First-principles data

r2SCAN meta-GGA gives Ba3ZnON2 [P4/mmm, #123] a barium 5p occupation number per atom of 5.9, a band center ε_5p − E_VBM of occupied Ba states of -12.66 eV, a zinc 3d occupation number per atom of 9.9, a band center ε_3d − E_VBM of occupied Zn states of -6.95 eV, an oxygen 2p occupation number per atom of 5.3 and a band center ε_2p − E_VBM of occupied O states of -2.71 eV. r2SCAN meta-GGA gives Y2MnCoSi2 [P-4m2] a silicon 3p occupation number per atom of 3.3 and a DOS-weighted average of E − EF over occupied Si 3p states of -2.94 eV. r2SCAN+rVV10 predicts that Ba4SbI3 [P2/c, #13] has an iodine 5p occupation number per atom of 5.7 and a DOS-weighted average of E − EF over occupied I 5p states of -5.61 eV. r2SCAN meta-GGA gives La2Pt4AuGa3 intermetallic [P-4m2, #115] a gold 5d occupation number per atom of 9.6, a DOS-weighted average of E − EF over occupied Au 5d states of -4.79 eV, a gallium 4s occupation number per atom of 1.2, a DOS-weighted average of E − EF over occupied Ga 4s states of -6.82 eV, a gallium 4p occupation number per atom of 2.1 and a DOS-weighted average of E − EF over occupied Ga 4p states of -3.46 eV. r2SCAN+rVV10 gives Cs3YU2Te6 (cesium yttrium uranium telluride) [C2/m, #12] a tellurium 5s occupation number per atom of 1.7, a band center ε_5s − E_VBM of occupied Te states of -11.27 eV, a tellurium 5p occupation number per atom of 4.7 and a band center ε_5p − E_VBM of occupied Te states of -2.74 eV. r2SCAN+U predicts that NiTiTeO6 [P-31c] has a tellurium 5p occupation number per atom of 1.2, a band center ε_5p − E_VBM of occupied Te states of -5.53 eV, an oxygen 2p occupation number per atom of 5.0 and a band center ε_2p − E_VBM of occupied O states of -2.61 eV. r2SCAN meta-GGA gives In2O3 (indium oxide) [R-3, #148] an indium 5s occupation number per atom of 0.6, a band center ε_5s − E_VBM of occupied In states of -4.29 eV, an indium 5p occupation number per atom of 0.7, a band center ε_5p − E_VBM of occupied In states of -2.56 eV, an oxygen 2p occupation number per atom of 4.9 and a band center ε_2p − E_VBM of occupied O states of -1.68 eV. r2SCAN+rVV10 predicts that La8Bi5As (lanthanum bismuth arsenide) [I-4, #82] has a bismuth 6p occupation number per atom of 3.6, a DOS-weighted average of E − EF over occupied Bi 6p states of -2.49 eV, an arsenic 4s occupation number per atom of 1.5, a DOS-weighted average of E − EF over occupied As 4s states of -10.62 eV, an arsenic 4p occupation number per atom of 3.7 and a DOS-weighted average of E − EF over occupied As 4p states of -2.78 eV. r2SCAN meta-GGA predicts that Hf2Pd3Au3 intermetallic [R32, #155] has a hafnium 5d occupation number per atom of 3.0, a DOS-weighted average of E − EF over occupied Hf 5d states of -2.81 eV, a palladium 4d occupation number per atom of 9.3, a DOS-weighted average of E − EF over occupied Pd 4d states of -2.92 eV, a gold 5d occupation number per atom of 9.6 and a DOS-weighted average of E − EF over occupied Au 5d states of -4.97 eV. r2SCAN+rVV10 predicts that TlAg5Te4 (thallium silver telluride) [Immm, #71] has a thallium 6s occupation number per atom of 1.8, a DOS-weighted average of E − EF over occupied Tl 6s states of -5.22 eV, a thallium 6p occupation number per atom of 1.4, a silver 4d occupation number per atom of 9.9, a DOS-weighted average of E − EF over occupied Ag 4d states of -4.27 eV and a tellurium 5s occupation number per atom of 1.8. r2SCAN meta-GGA predicts that LuTa3O9 (lutetium tantalum oxide) [P21/m, #11] has a lutetium 5d occupation number per atom of 1.1, a band center ε_5d − E_VBM of occupied Lu states of -2.91 eV, a lutetium 4f occupation number per atom of 14, a band center ε_4f − E_VBM of occupied Lu states of -2.01 eV, a tantalum 5d occupation number per atom of 2.3 and a band center ε_5d − E_VBM of occupied Ta states of -3.60 eV. r2SCAN meta-GGA predicts that Co2VIn intermetallic [P4/mmm, #123] has an indium 5p occupation number per atom of 2.6 and a DOS-weighted average of E − EF over occupied In 5p states of -4.13 eV. r2SCAN meta-GGA gives ordered Ba0.75Sr0.25Zn [P4/mmm, #123] a barium 5p occupation number per atom of 6.0, a DOS-weighted average of E − EF over occupied Ba 5p states of -14.06 eV, a zinc 3d occupation number per atom of 10 and a DOS-weighted average of E − EF over occupied Zn 3d states of -7.19 eV. r2SCAN+rVV10 gives MgGeS3 [C2/m, #12] a germanium 4s occupation number per atom of 1.2, a band center ε_4s − E_VBM of occupied Ge states of -9.91 eV, a germanium 4p occupation number per atom of 2.2, a sulfur 3p occupation number per atom of 4.8 and a band center ε_3p − E_VBM of occupied S states of -2.14 eV. r2SCAN meta-GGA predicts that Hf2TiNiPd3As4 [Pm, #6] has a hafnium 5d occupation number per atom of 3.0, a DOS-weighted average of E − EF over occupied Hf 5d states of -3.27 eV, a titanium 3d occupation number per atom of 2.9, a DOS-weighted average of E − EF over occupied Ti 3d states of -2.26 eV, a nickel 3d occupation number per atom of 8.9 and a DOS-weighted average of E − EF over occupied Ni 3d states of -2.10 eV. r2SCAN+rVV10 gives C7H6N4 [P21/c, #14] a carbon 2p occupation number per atom of 2.8, a band center ε_2p − E_VBM of occupied C states of -4.67 eV, a hydrogen 1s occupation number per atom of 0.7, a band center ε_1s − E_VBM of occupied H states of -5.85 eV, a nitrogen 2p occupation number per atom of 3.2 and a band center ε_2p − E_VBM of occupied N states of -4.83 eV. r2SCAN+rVV10 gives antifluorite K2Se a potassium 3p occupation number per atom of 6.0, a band center ε_3p − E_VBM of occupied K states of -13.16 eV, a selenium 4p occupation number per atom of 5.4 and a band center ε_4p − E_VBM of occupied Se states of -0.21 eV. r2SCAN meta-GGA gives Y2Mn3FeGe4 (yttrium manganese iron germanide) [P-4m2, #115] an yttrium 4d occupation number per atom of 2.1, a DOS-weighted average of E − EF over occupied Y 4d states of -2.77 eV, a manganese 3d occupation number per atom of 5.7, a DOS-weighted average of E − EF over occupied Mn 3d states of -3.09 eV, an iron 3d occupation number per atom of 6.8 and a DOS-weighted average of E − EF over occupied Fe 3d states of -2.53 eV. r2SCAN meta-GGA predicts that Ti8NbBi2 intermetallic [C2/m, #12] has a titanium 3d occupation number per atom of 2.9, a DOS-weighted average of E − EF over occupied Ti 3d states of -1.25 eV, a niobium 4d occupation number per atom of 4.5, a DOS-weighted average of E − EF over occupied Nb 4d states of -1.57 eV, a bismuth 6s occupation number per atom of 1.6 and a DOS-weighted average of E − EF over occupied Bi 6s states of -12.00 eV. r2SCAN+rVV10 predicts that CsHgScTe3 (cesium mercury scandium telluride) [Cmcm, #63] has a tellurium 5s occupation number per atom of 1.8, a band center ε_5s − E_VBM of occupied Te states of -11.04 eV, a tellurium 5p occupation number per atom of 4.8 and a band center ε_5p − E_VBM of occupied Te states of -2.25 eV. r2SCAN meta-GGA gives CaInGa intermetallic [C2/m, #12] a gallium 4p occupation number per atom of 2.7 and a DOS-weighted average of E − EF over occupied Ga 4p states of -2.76 eV. r2SCAN meta-GGA predicts that NdMn6Ge6 (neodymium manganese germanide) [P6/mmm, #191] has a germanium 4p occupation number per atom of 2.9 and a DOS-weighted average of E − EF over occupied Ge 4p states of -3.41 eV. r2SCAN meta-GGA predicts that Pd7InSn2 [I4/mmm] has a palladium 4d occupation number per atom of 9.4, a DOS-weighted average of E − EF over occupied Pd 4d states of -2.89 eV, an indium 5s occupation number per atom of 1.2, a DOS-weighted average of E − EF over occupied In 5s states of -6.06 eV, an indium 5p occupation number per atom of 1.9 and a DOS-weighted average of E − EF over occupied In 5p states of -3.68 eV. r2SCAN meta-GGA predicts that LaGeF [Cmcm] has a germanium 4p occupation number per atom of 2.8, a DOS-weighted average of E − EF over occupied Ge 4p states of -2.81 eV, a fluorine 2p occupation number per atom of 5.5 and a DOS-weighted average of E − EF over occupied F 2p states of -7.55 eV. r2SCAN meta-GGA gives Mg3Zn11 [Immm] a zinc 3d occupation number per atom of 10 and a DOS-weighted average of E − EF over occupied Zn 3d states of -7.80 eV. r2SCAN meta-GGA predicts that SrCaYBiO6 [P222, #16] has an yttrium 4d occupation number per atom of 1.3, a band center ε_4d − E_VBM of occupied Y states of -2.05 eV, a bismuth 6s occupation number per atom of 0.9, a band center ε_6s − E_VBM of occupied Bi states of -8.05 eV, a bismuth 6p occupation number per atom of 1.1 and a band center ε_6p − E_VBM of occupied Bi states of -3.51 eV. r2SCAN meta-GGA gives La5Mg2In [I4/mmm] a lanthanum 5d occupation number per atom of 2.4, a DOS-weighted average of E − EF over occupied La 5d states of -1.05 eV, a lanthanum 4f occupation number per atom of 0.1, a DOS-weighted average of E − EF over occupied La 4f states of -0.64 eV, an indium 5s occupation number per atom of 1.2 and a DOS-weighted average of E − EF over occupied In 5s states of -5.26 eV. r2SCAN+rVV10 gives FrK5Cl6 (francium potassium chloride) [C2/m, #12] a potassium 3p occupation number per atom of 6.0, a band center ε_3p − E_VBM of occupied K states of -11.02 eV, a chlorine 3p occupation number per atom of 5.8 and a band center ε_3p − E_VBM of occupied Cl states of -0.49 eV. r2SCAN meta-GGA gives MgMoB4 (magnesium molybdenum boride) [Immm, #71] a molybdenum 4d occupation number per atom of 5.1, a DOS-weighted average of E − EF over occupied Mo 4d states of -3.63 eV, a boron 2p occupation number per atom of 2.7 and a DOS-weighted average of E − EF over occupied B 2p states of -5.15 eV. r2SCAN+rVV10 gives Cs3Sn2I2Cl5 [I4/mmm, #139] a cesium 5p occupation number per atom of 6.0, a band center ε_5p − E_VBM of occupied Cs states of -8.75 eV, a tin 5s occupation number per atom of 1.9, a band center ε_5s − E_VBM of occupied Sn states of -5.80 eV, a tin 5p occupation number per atom of 1.5 and an iodine 5p occupation number per atom of 5.6. r2SCAN+rVV10 gives RbOsCl2F6 [Pmmn, #59] a rubidium 4p occupation number per atom of 6.0, a band center ε_4p − E_VBM of occupied Rb states of -9.04 eV, an osmium 5d occupation number per atom of 5.0, a band center ε_5d − E_VBM of occupied Os states of -4.34 eV, a chlorine 3p occupation number per atom of 4.8 and a band center ε_3p − E_VBM of occupied Cl states of -3.17 eV. r2SCAN meta-GGA predicts that YCuSbO [P4/nmm, #129] has an antimony 5p occupation number per atom of 4.0, a DOS-weighted average of E − EF over occupied Sb 5p states of -2.71 eV, an oxygen 2p occupation number per atom of 4.9 and a DOS-weighted average of E − EF over occupied O 2p states of -4.66 eV.